DFT results

Q: What does r2SCAN meta-GGA give for CoSi2 on AlP(110)?
A: The interface energy per unit area is 1.51 J/m2.

Task: estimate the r²SCAN+rVV10 result for cubic ScPt$_{3}$(100) deposited on hexagonal BeO(10-10) (remark: this method failed a lab check: work of separation).
Answer: work of separation 1.44 J/m2